Task: estimate the RPBE on rescaled PBEsol geometries result for the Ti(01-14) surface (space group P6_3/mmc) (unreconstructed, vicinal to (0001)) (remark: not checked against measurements).
Answer: WF 3.5 eV
In experiments on Ti (hcp, P63/mmc), the work function is 4.33 eV.

Task: estimate the DD-PBE0 result for interstitial O in amorphous InGaZnO4 of low density (4.75 g/cm³) (at a site where it rests at charge 0 as a peroxide ion, with O bonded to Ga at 1.86 Å, and O bonded to Zn at 1.97 Å, In at 2.14 Å) (remark: a learned potential made the glass; not checked against measurements, and a related check on crystals missed; a single hole may be bound too weakly; one site in one model).
Answer: effective correlation energy U -0.77 eV

Q: What does LAK on r2SCAN geometries give for a Ga atom (neighbours O at 1.92, 1.92, 1.97 and 1.99 Å; nearest metal Ga at 2.95 Å; 1.7 Å from the defect) with the most spin in its sphere at an O vacancy (charge +1; the missing O was bonded to 3 Ga; nearest metals Ga at 1.7 Å, Ga at 1.9 Å, Ga at 2.0 Å, Ga at 3.1 Å and Ga at 3.4 Å) in Ga2O3 with an amorphous structure (remark: a learned potential made the glass; this form is never the stable one in HSE06)?
A: The s-like net spin within the atom's PAW radius is 0.102 electrons, the p spin population ρp inside the atom's PAW sphere is 0.075 electrons and the d component of the site-projected spin magnetisation (PAW sphere) is 0.010 electrons.

Task: estimate the ωB97M-V/SMD//B3LYP-D4 result for the aqueous cleavage of the Si-O bond of SiF-O at a corner of the cube Si8O12, whose other corners bear H (a cluster model of SiO2) by H3PO4 (3 further explicit waters, etchant at 1 mol/L, associative path) (remark: this method missed its lab check).
Answer: ΔG(separated reactants → reactant complex) at 25 °C 24.7 kJ mol⁻¹, ΔG‡(TS1) vs. separated reactants (Si–O formation, 25 °C) 54.7 kJ mol⁻¹, Gibbs free energy change for forming the intermediate adduct from the separated reactants at 25 °C 24.6 kJ mol⁻¹, free-energy change from the separated reactants to the second transition state (Si–O bond scission accompanied by hydrogen transfer) at 25 °C 77.7 kJ mol⁻¹ and ΔGPC relative to isolated reactants (T = 25 °C) 23.1 kJ mol⁻¹

Q: What does r2SCAN+rVV10 give for K (single atom) / free-standing pristine 1L 1T-ZrS2 (where it lands, in a periodic sheet of 48 atoms) (remark: the spin state depends on the k-mesh)?
A: The highest occupied level relative to vacuum on the atom side is -4.18 eV and the ε_LUMO relative to E_vac on the atom's side is -4.10 eV.

Task: estimate the PBE0-D3(BJ) result for gaseous ZnCl2(SMe2).
Answer: permanent dipole moment 6.18 D, HOMO level -7.82 eV, computed HOMO–LUMO gap 6.96 eV, ZPE 209.2 kJ mol⁻¹, absolute entropy at 298 K (standard state) 431 J/(mol K) and harmonic frequency of the strongest IR band 441 cm⁻¹

Q: What does ωB97M-V//ωB97X-D3(BJ) give for gaseous ReO(NMe2) (name: (dimethylamido)oxorhenium)?
A: The cation relaxation energy (E_relaxed − E_neutral geometry) is -0.06 eV and the anion energy change on optimisation from the neutral molecule's geometry is -0.21 eV.

Task: estimate the ωB97M-V//ωB97X-D3(BJ) result for the gas-phase dissociative electron attachment e⁻ + GaMeF → GaMe + F⁻ (remark: not checked against measurements).
Answer: 0 K thermochemical limit for the reaction 0.64 eV

Q: What does r2SCAN + spin-orbit coupling + Boltzmann transport with a constant mean free path give for mitrofanovite Pt3Te4 (r2SCAN structure) (remark: not checked against measurements; without dispersion, so weakly bound layers or chains may lie too far apart)?
A: The transverse Lorentz-force magnetoresistance Δρ/ρ (mean over three axes, B × MFP = 100 T nm) is 1.3 %, the transverse Lorentz-force magnetoresistance Δρ/ρ (mean over three axes, B × MFP = 1000 T nm) is 46 %, the three-axis-averaged longitudinal orbital magnetoresistance at Bλ = 100 T·nm is 1.4 % and the three-axis-averaged longitudinal orbital magnetoresistance at Bλ = 1000 T·nm is 58 %.

Q: What does HSE give for B on Ga's site next to a vacancy of Ga in wurtzite GaN (space group P63mc) (charge 0, spin 3/2, about C1 symmetry)?
A: The total net spin on boron atoms is -0.01 electrons, the total net spin on gallium atoms is -0.04 electrons and the total net spin on nitrogen atoms is 3.05 electrons.

Task: estimate the r²SCAN result for 3C-SiC (F-43m) with Sn on 6.25% of the C sites (3.0×10²¹ cm⁻³) (periodic array of neutral dopants, at the undoped r2SCAN lattice) (remark: not checked against measurements).
Answer: ⟨Δa/a⟩ expected on full cell relaxation 2.437 %, doping-induced linear strain coefficient β (ε = βN) 8.06 Å³ and computed lattice-strain contribution to the doping-induced band gap change 0.047 eV

Task: estimate the transition-state theory on ωB97M-V//r2SCAN+rVV10 result for the reaction [C5H7O2]* + HfCp2Me2 → Me* + [C5H7O2]Hf(C5H5)2Me* (HfCp2Me2 = bis(cyclopentadienyl)dimethylhafnium) at a full inhibitor layer of acetylacetone (enol) (bound by Hacac + OH* → C5H7O2* + H2O; 3.3 per nm²) on amorphous HfO2 with 6.7 OH per nm² (1.19 nm² cell, gas at 10 Pa) (remark: not checked against measurements; a higher saddle may lie on the way; a product has no bond to the surface, and might desorb; an unconfirmed saddle; one patch of a glass that a learned potential made; with estimated vibrations).
Answer: decadic logarithm of the reverse reaction rate constant, k in s⁻¹, at 250 °C 0.4